Calculated properties

We ran r2SCAN on CNbTa in P3m1 and found that its density is 11.33 g/cm³, its energy above competing phases is 3 meV/atom, its cohesive energy is 7.98 eV/atom and its states at Fermi level is 0.23 per eV per atom.
When Rb2KAlF6 in Fm-3m is calculated with r2SCAN, the density is 3.59 g/cm³, the energy above competing phases is -19 meV/atom and the cohesive energy is 4.57 eV/atom. In the lab, it shows a density of 3.554 g/cm³ (elpasolite, single crystal, 293 K, X-ray density, single-crystal X-ray diffraction).
We ran r2SCAN on KBaNiGe in Cmcm and found that its density is 3.30 g/cm³, its cohesive energy is 3.22 eV/atom and its states at Fermi level is 0.689 per eV per atom.
When K2Na3O4Tl in Pnnm is calculated with r2SCAN, the density is 4.08 g/cm³, the energy above competing phases is -7 meV/atom and the cohesive energy is 3.16 eV/atom.
We ran r2SCAN on pseudowollastonite (CaO3Si) in C2/c and found that its density is 2.92 g/cm³, its energy above competing phases is 17 meV/atom and its cohesive energy is 6.31 eV/atom. In the lab, CaO3Si (pseudowollastonite (α)) shows a density of 2.905 g/cm³ (298 K).
We ran r2SCAN+U on Ba2CoCrO6 in Fm-3m and found that its density is 6.43 g/cm³ and its energy above competing phases is 152 meV/atom.
When TiVCN in R3m is calculated with r2SCAN, the density is 5.60 g/cm³, the energy above competing phases is 91 meV/atom, the cohesive energy is 6.62 eV/atom and the states at Fermi level is 0.40 per eV per atom.
When Be12Sc in I4/mmm is calculated with r2SCAN, the density is 2.17 g/cm³, the energy above competing phases is 50 meV/atom, the cohesive energy is 3.94 eV/atom and the states at Fermi level is 0.18 per eV per atom.
When TiOF in P4/mmm is calculated with r2SCAN+rVV10, the density is 4.32 g/cm³, the energy above competing phases is 3 meV/atom, the cohesive energy is 6.31 eV/atom and the states at Fermi level is 0.38 per eV per atom. Measurements on TiOF (rutile, P42/mnm) find a density of 4.22 g/cm³ (X-ray density, X-ray cell).
We ran r2SCAN on Mg2CdZn3 in P63/mmc and found that its density is 5.66 g/cm³, its energy above competing phases is 35 meV/atom, its cohesive energy is 1.59 eV/atom and its states at Fermi level is 0.24 per eV per atom.
When O2PtRh in R-3m is calculated with r2SCAN, the density is 11.54 g/cm³, the energy above competing phases is 4 meV/atom, the cohesive energy is 4.91 eV/atom and the states at Fermi level is 0.09 per eV per atom.
We ran r2SCAN+rVV10 on Ba2CaCl6 in Immm and found that its density is 3.28 g/cm³, its energy above competing phases is 45 meV/atom and its cohesive energy is 4.53 eV/atom.
We ran PBEsol on GaLi2Tb in Fm-3m and found that its density is 5.78 g/cm³ and its states at Fermi level is 0.19 per eV per atom.
When K2MgO7Ta2 in R-3m is calculated with r2SCAN, the density is 4.12 g/cm³, the energy above competing phases is 217 meV/atom and the cohesive energy is 5.99 eV/atom.
When CaCdSn in P-62m is calculated with r2SCAN, the density is 5.67 g/cm³, the energy above competing phases is 14 meV/atom, the cohesive energy is 2.72 eV/atom and the states at Fermi level is 0.11 per eV per atom.
We ran r2SCAN on K2Ca(CO3)2 in R-3m and found that its density is 2.63 g/cm³, its energy above competing phases is -18 meV/atom and its cohesive energy is 5.45 eV/atom. In the lab, it shows a density of 2.61 g/cm³ (bütschliite, X-ray density).